First-principles data

mBJ run on ordered Mg₀.₅Cd₀.₅O (R3m, rhombohedral) finished: effective mass of electrons = 0.40 m0
rVV10 run on Ag₂HfBr₆ (P3̄1m, trigonal) (remark: doubtful) finished: effective mass of electrons = 0.60 m0